bare (110) face of InP, C atom (in C6H18N3Ti; bonded to 3 H and N; one of 6 alike) of the adsorbed product of the step Ti(NMe2)4 → Ti(NMe2)3* + NMe2*, coverage 0.68 per nm²
functional: r²SCAN ΔSCF on r²SCAN+rVV10 geometries
remark: its lab check passed, but had no case like this; the product may have lower forms
core-level C 1s binding energy (from the vacuum level of the adsorbate-free surface, calibrated to one measured line): 290.72 eV

bare (100) face of MgO, C atom (bonded to 3 H and C; one of 4 alike) of intact adsorbed SiH2(NEt2)2, coverage 0.57 per nm²
functional: r²SCAN ΔSCF on r²SCAN+rVV10 geometries
remark: its lab check passed, but had no case like this
core-level C 1s binding energy (from the vacuum level of the adsorbate-free surface, calibrated to one measured line): 289.49 eV

α-cristobalite SiO2(101) with 4.9 single silanols per nm², C atom (in C6H17HfN2S; bonded to 3 H and C; one of 2 alike) of the adsorbed product of the step O-Hf(NEtMe)3* + H2S → O-Hf(NEtMe)2(SH)* + HNEtMe (earlier: Hf(NEtMe)4 binds at O-H and loses NEtMe as HNEtMe), coverage 0.61 per nm²
functional: HSE06 ΔSCF on r²SCAN+rVV10 geometries
remark: its lab check passed, but had no case like this; the product may have lower forms
core-level C 1s binding energy (from the vacuum level of the adsorbate-free surface, calibrated to one measured line): 289.70 eV

hydroxylated α-Al2O3(0001) surface with 15.3 bridging OH groups per nm², C atom (in a molecule with no bond to the surface; bonded to N and 3 C; one of 2 alike) of intact adsorbed SiH2(NHtBu)2, coverage 0.73 per nm²
functional: r²SCAN ΔSCF on r²SCAN+rVV10 geometries
remark: its lab check passed, but had no case like this
core-level C 1s binding energy (from the vacuum level of the adsorbate-free surface, calibrated to one measured line): 290.63 eV

uncovered (111) face of copper, C atom (bonded to 3 H and C) of intact adsorbed HexSH, coverage 0.67 per nm²
functional: r²SCAN ΔSCF on r²SCAN+rVV10 geometries
remark: its lab check passed, but had no case like this
core-level C 1s binding energy (from the Fermi level, calibrated to one measured line): 284.44 eV

bare (0001)-oriented β-Si3N4 surface, C atom (bonded to 3 H and N; C-N 1.45 Å; one of 3 alike) of intact adsorbed Zr(NEtMe)4, coverage 0.67 per nm²
functional: PBEsol ΔSCF on r²SCAN+rVV10 geometries
remark: its lab check passed, but had no case like this; the surface is metastable, as it has a lower form; partly dissociated, with a bond stretched by over 18%
core-level C 1s binding energy (from the vacuum level of the adsorbate-free surface, calibrated to one measured line): 291.19 eV

hydroxylated monoclinic HfO2(-111), with 2.3 terminal OH and 2.3 bridging OH per nm², C atom (in a molecule with no bond to the surface; bonded to 3 C and Ru; one of 2 alike) of intact adsorbed Ru(EtCp)2, coverage 0.76 per nm²
functional: PBEsol ΔSCF on r²SCAN+rVV10 geometries
remark: its lab check passed, but had no case like this
core-level C 1s binding energy (from the vacuum level of the adsorbate-free surface, calibrated to one measured line): 289.85 eV

Ru(0001)-p(2×2)-O (θ = 1/4, hcp sites), C atom (in a molecule with no bond to the surface; bonded to 2 H, O and C) of intact adsorbed SiMe3(OEt), coverage 0.99 per nm²
functional: PBEsol ΔSCF on r²SCAN+rVV10 geometries
remark: its lab check passed, but had no case like this
core-level C 1s binding energy (from the Fermi level, calibrated to one measured line): 286.20 eV

hydroxyl-covered anatase TiO2(001) with a terminal OH density of 4.7 × 10¹⁴ cm⁻², C atom (bonded to 2 C and N) of intact adsorbed aniline, coverage 0.78 per nm²
functional: PBEsol ΔSCF on r²SCAN+rVV10 geometries
remark: the real surface's full reconstruction is left out
core-level C 1s binding energy (from the vacuum level of the adsorbate-free surface, calibrated to one measured line): 291.31 eV

bare β-Ga2O3(010), C atom (in CH3; bonded to 3 H, and to Ga of the surface) of reacted AlMe2(OiPr) (split into C4H10AlO (on Ga and O) and CH3 (on Ga)), coverage 0.73 per nm²
functional: PBEsol ΔSCF on r²SCAN+rVV10 geometries
remark: its lab check passed, but had no case like this; the surface is metastable, as it has a lower form; other products may be lower
core-level C 1s binding energy (from the vacuum level of the adsorbate-free surface, calibrated to one measured line): 289.57 eV

hydroxylated SnO2(110) surface of rutile carrying 4.7 terminal plus 4.7 bridging OH per nm², C atom (in C2H6GaO; bonded to 3 H and C) of the adsorbed product of the step O-GaEt2* + H2O → O-GaEt(OH)* + C2H6 (earlier: GaEt3 binds at O-H and loses Et as C2H6), coverage 0.78 per nm²
functional: PBEsol ΔSCF on r²SCAN+rVV10 geometries
remark: its lab check passed, but had no case like this; the product may have lower forms
core-level C 1s binding energy (from the vacuum level of the adsorbate-free surface, calibrated to one measured line): 289.75 eV

bare diamond(100), with symmetric dimers (2×1), C atom (in C2H6ClSi; bonded to 3 H and Si; one of 2 alike) of reacted SiMe3Cl (split into C2H6ClSi (on C) and CH3 (on C)), coverage 0.99 per nm²
functional: PBEsol ΔSCF on r²SCAN+rVV10 geometries
remark: its lab check passed, but had no case like this; other products may be lower
core-level C 1s binding energy (from the vacuum level of the adsorbate-free surface, calibrated to one measured line): 289.46 eV
core-level C 1s binding-energy shift (relative to the substrate's own line): -1.60 eV

clean monoclinic ZrO2(-111) slab, C atom (bonded to 3 H and C) of intact adsorbed BuSH, coverage 0.75 per nm²
functional: PBEsol ΔSCF on r²SCAN+rVV10 geometries
remark: its lab check passed, but had no case like this; at best metastable, as a reacted form is lower
core-level C 1s binding energy (from the vacuum level of the adsorbate-free surface, calibrated to one measured line): 289.70 eV

(000-1) face of SiC (4H polytype) in which every outermost carbon atom carries one hydrogen atom, surface C atom (bonded to 3 Si, and to O of the adsorbate; level with the adsorbate-free surface's top heavy atom) beside reacted O2 (turned into HO2 (with H from the slab, on C)), coverage 1.02 per nm²
functional: r²SCAN ΔSCF on r²SCAN+rVV10 geometries
remark: other products may be lower
core-level C 1s binding energy (from the vacuum level of the adsorbate-free surface, calibrated to one measured line): 287.73 eV
core-level C 1s binding-energy shift (relative to the substrate's own line): 1.84 eV
initial-state part of the C 1s shift (relative to the substrate's own line): 1.57 eV
final-state (screening) part of the C 1s shift (relative to the substrate's own line): 0.27 eV

(OH + H)/Si(100)-(2×1) (one pair per dimer, all OH on one side of the row), C atom (in a molecule with no bond to the surface; bonded to 2 H, C and S) of intact adsorbed HexSH, coverage 0.85 per nm²
functional: HSE06 ΔSCF on r²SCAN+rVV10 geometries
remark: its lab check passed, but had no case like this; the surface is metastable, as it has a lower form
core-level C 1s binding energy (from the vacuum level of the adsorbate-free surface, calibrated to one measured line): 290.20 eV

TaN(100) (cubic, clean, distorted), C atom (bonded to 3 H and N; one of 2 alike) of intact adsorbed HNMe2, coverage 0.65 per nm²
functional: r²SCAN ΔSCF on r²SCAN+rVV10 geometries
remark: its lab check passed, but had no case like this; the thin slab distorts; the surface is metastable, as it has a lower form; the slab is probably too thin, so it may be 0.4 eV off
core-level C 1s binding energy (from the Fermi level, calibrated to one measured line): 287.02 eV